Calculated properties

formula; case; method; remark; log10 of the forward rate constant from the adsorbed state (s⁻¹) at 250 °C
non-crystalline SiO2 with 4.1 surface OH groups per square nanometer; "reaction O-[C5H13O2Si]* + RuCp2 → O-Ru(C5H5)* + [C5H13O2Si]C5H5 (RuCp2 = bis(cyclopentadienyl)ruthenium) at a full inhibitor layer of trimethoxy(propyl)silane (bound by Si(nPr)(OMe)3 + H* → SiC5H13O2* + CH4O; 2.8 per nm²), less one molecule per cell,, surface cell area 1.45 nm², p = 10 Pa"; transition-state theory on ωB97M-V//r²SCAN+rVV10; "not checked against measurements; a higher saddle may lie on the way; from a constrained structure, not a true saddle; one patch of a glass that a learned potential made; the slab has a lower form; with estimated vibrations"; -25.6
a-Si3N4 slab terminated by NH2 (4.3 nm⁻²) and NH (4.3 nm⁻²); "reaction [C5H7O2]* + Ru(dmpd)2 → dmpd* + [C5H7O2]Ru(dmpd) (Ru(dmpd)2 = bis(2,4-dimethylpentadienyl)ruthenium) at a full inhibitor layer of acetylacetone (enol) (bound by Hacac + NH2* → C5H7O2* + NH3; 3.4 per nm²), less one molecule per cell,, surface cell area 1.16 nm², p = 10 Pa"; transition-state theory on ωB97M-V//r²SCAN+rVV10; "not checked against measurements; from a constrained structure, not a true saddle; its edge-sharing tetrahedra may be unusually reactive; one patch of a glass that a learned potential made; the slab has a lower form; with estimated vibrations"; -57.9